Computed values

formula	symmetry	method	bulk modulus [GPa]
rhombohedral In8Sc7AcF48	No. 148	PBEsol	16
tetragonal Al8Li3FrSb4Te8	No. 119	r2SCAN+D4	37
cubic InRhSb	No. 216	r2SCAN	113
triclinic Ga2Ni7O10	No. 2	r2SCAN+U	188